* Sc2Te3, sheet, +2% uniaxial strain along a shortest lattice vector: HSE06 computed smallest valence-to-conduction band gap at the same k-point 1.914 eV
* MnIrGe (Pnma): PBE V/N 15.1 A^3/atom
* aluminum chloride (AlCl₃), nanosheet: PBEsol lowest zone-center optical phonon frequency (negative if imaginary) 110.7 1/cm
* ZrSi₂CGe₂ (Cm, #8): RPBE (remark: doubtful: it includes the strain energy of another functional's geometry) ΔE_f 0.14 eV/atom